Computed values

Compound; Case; Functional; Remark; net GPC (Mo, 400 °C) [atoms/nm²]
thermal ALD of molybdenum films on Mo(110) from MoO2I2, with SiH(CH3)3 as the second reactant; doses: 10 Pa for 2 s then 100 Pa for 10 s, with 5 s purges; a mean-field microkinetic model on rev-vdW-DF2 (worse than guessing on published processes); "this model missed its lab check; some by-products' volatility is assumed; saturation is unsure, as dense layers rebuild the surface; no growth of Mo, with solid SiO2 favoured; that may be false, as this functional puts deposition too far uphill"; 0.00